Simulation summary

PBEsol ΔSCF on r²SCAN+rVV10 geometries predicts that a surface Hf atom (bonded to 6 O and H; 1.9 Å below the adsorbate-free surface's top heavy atom; one of 2 alike) beside reacted B2H6 (rearranged) on HfO₂(1̄11) (monoclinic, hydroxylated, 2.3 terminal OH nm⁻² + 2.3 bridging OH nm⁻²) (surface concentration Γ = 0.76 nm⁻²) (remark: its lab check passed, but had no case like this; other products may be lower; less sure for a transition metal in a compound) has a core-level Hf 4f7/2 binding-energy shift (relative to the substrate's own line) of 0.07 eV.